Calculated properties

reaction Ir(MeCp)(chd)* → Ir(chd)* + (MeCp)* on Ir(111) precovered with 3.7 NH per nm², 1.61 nm² cell, chd: 1,3-cyclohexadiene by harmonic transition-state theory on RPBE//rev-vdW-DF2 (remark: the search may have missed a lower arrangement of the layer; DFT didn't follow the whole path; may be too fast, as any rise to the separated fragments isn't counted; the reactant is unbound in this method, so this means little) -> log₁₀ of the forward rate constant k_f (s⁻¹) at 200 °C -4.7, log₁₀ of the forward rate constant k_f (s⁻¹) at 300 °C -1.6, log₁₀ of the forward rate constant k_f (s⁻¹) at 400 °C 0.5
InGaZnO4 in the amorphous state, O atom (bonded to 3 In and 1 Zn; 2.74 Å from the defect) at interstitial H (charge +1; as a hydroxyl; nearest metals Zn at 2.3 Å, Zn at 2.5 Å, In at 2.5 Å, In at 2.6 Å and In at 2.8 Å) by DFT-r2SCAN (remark: such values missed their lab check; a learned potential made the glass) -> C_Q(¹⁷O) -2.73 MHz, asymmetry parameter η of the electric field gradient tensor 0.81
Ru(0001)-(2×2) with 0.25 ML of O in hcp sites, C atom (bonded to 2 H, C and Ru, and to Ru of the surface) of intact adsorbed (2,4-dimethylpentadienyl)(ethylcyclopentadienyl)ruthenium, coverage 0.99 per nm² by r2SCAN ΔSCF on r2SCAN+rVV10 geometries (remark: not checked against measurements) -> core-level C 1s binding-energy shift (relative to C bonded to 2 H, C and Ru in gaseous Ru(EtCp)(dmpd), after adding the adsorbate-free surface's work function) 0.22 eV, initial-state part of the C 1s shift (relative to C bonded to 2 H, C and Ru in gaseous Ru(EtCp)(dmpd), after adding the adsorbate-free surface's work function) 2.21 eV, final-state (screening) part of the C 1s shift (relative to C bonded to 2 H, C and Ru in gaseous Ru(EtCp)(dmpd), after adding the adsorbate-free surface's work function) -1.99 eV
wurtzite GaN with Sc on 8.33% of the cation sites, (0001) film at +1% biaxial strain, one quasi-random Ga44Sc4N48 cell by r2SCAN+rVV10 (remark: this method missed its lab check) -> ε_∞ perpendicular to c 5.56, high-frequency relative permittivity ε_∞ along c 5.67
cyclo[CH2CH2CH2CH2CH2CH2] ring adsorbed on the Si-terminated TiSi2(111) surface (C54 structure) by rev-vdW-DF2 -> adsorption zero-point energy difference, adsorbed minus free state 0 eV, q_ads (Bader) -0.06 e, Δφ on adsorption at 1.36 nm² per adsorbate -0.13 eV, highest-frequency harmonic mode of the adsorbate 2955 cm⁻¹
dissociation of Mo(HI)NI2* into MoNI2* and HI* on Mo/N-terminated β-Mo2N(001) by optB88-vdW//rev-vdW-DF2 (remark: this method puts whole depositions too far uphill) -> reaction energy relative to isolated adsorbed species, without coadsorbate interactions -0.23 eV
amorphous In-Ga-Zn-O (In:Ga:Zn = 3:1:2), O atom (of a hydroxyl; neighbours In at 2.21 Å (which has 6 O), In at 2.21 Å (5 O), In at 2.21 Å (6 O); H at 0.999 Å; 1.0 Å from the defect) at interstitial H (charge +1; as a hydroxyl; nearest metals Ga at 2.4 Å, In at 2.6 Å, In at 2.6 Å, Zn at 2.7 Å and In at 2.8 Å) by LAK with a full core hole on r2SCAN geometries (remark: such values missed their lab check; a learned potential made the glass) -> O K-edge onset energy relative to that of the same atom in the defect-free cell 2.30 eV, O K-edge XAS spectral centroid relative to that of the same atom in the absence of the defect 1.22 eV
step in which adsorbed NH2 and adsorbed O react to give adsorbed NH and adsorbed OH on W(110) by optB88-vdW//rev-vdW-DF2 (remark: not checked against measurements) -> reaction energy relative to isolated adsorbed species, without coadsorbate interactions 0.34 eV